formula	space group	case	theory	mean electron mass [m_e]
ordered Cd0.5Hg0.25Zn0.25S	P3m1	(0001)-plane biaxial strain: +0.8%	PBE	0.10
molybdenum sulfide (MoS2)	-	isolated sheet	LDA	0.45